Calculations on the Mn-Co-Pd compound MnCo$_3$Pd in Imm2 with GGA-PBEsol (remark: doubtful) yield a magnetic moment of 0.51 μB/atom. With GGA-PBEsol, we obtain for the Sr-Pd-Fe-Bi compound SrPdFeBi$_2$ in F222 a magnetic moment of 0.00 μB/atom. With HSE, we obtain for wolframite-type NiMoO4 in P2/c (at 5 GPa) a magnetic moment of 0.33 μB/atom. Calculations on the Pd-Ni-Cu-Ag compound Pd$_2$Ni$_{12}$CuAg in Cmmm with r²SCAN (remark: doubtful: two programs disagree under PBEsol) yield a magnetic moment of 0.57 μB/atom. With DFT-LDA, we obtain for IrAsO$_2$F$_6$ in Cmmm a magnetic moment of 0.20 μB/atom. Calculations on the Nb-Ru-Co-Al compound NbRuCoAl in Pmmm with HSEsol yield a magnetic moment of 0.27 μB/atom. With DFT-LDA, we obtain for the Ta-Pt-Co-Zn compound TaPtCoZn in F$\bar{4}$3m (remark: not the ground state) a magnetic moment of 0.16 μB/atom. Calculations on Fe3Co4Si2 in P-3m1 with HISS yield a magnetic moment of 1.59 μB/atom. Calculations on LuCr2AlO6 in R3 (on the lattice of ScCr2AlO6) with HSE yield a magnetic moment of 0.60 μB/atom. With HSE, we obtain for the Cr-Pt-Ag compound CrPt$_9$Ag$_2$ in P4/mmm a magnetic moment of 0.27 μB/atom. Calculations on ScZr5Co6 in Immm (spins ferromagnetic) with mBEEF yield a magnetic moment of 0.44 μB/atom. With GGA-PBEsol, we obtain for the gadolinium nickel magnesium germanide GdNiMg$_4$Ge$_2$ in R$\bar{3}$m a magnetic moment of 0.87 μB/atom. With DFT-LDA, we obtain for the Y-Ni-Mn-Al compound Y$_3$Ni$_2$MnAl$_3$ in P$\bar{6}$2m a magnetic moment of 0.30 μB/atom. With r²SCAN, we obtain for tetragonal YMn2C2 in No. 139 (ferromagnetic configuration) (remark: doubtful: it relaxed to a cell whose proportions differ from the given one's by over 8%) a magnetic moment of 0.59 μB/atom. With r²SCAN, we obtain for the Cr-Pt-Al compound CrPt$_2$Al in P4/mmm a magnetic moment of 0.00 μB/atom. With rMGGAC, we obtain for MnGe in P213 (spins parallel) a magnetic moment of 1.21 μB/atom. In experiments on MnGe (B20, P213), the saturation moment per atom is 0.95 μB (in a saturating field, 5 K, approximate; field-induced technical saturation above about 13 T, helimagnet, magnetization curves).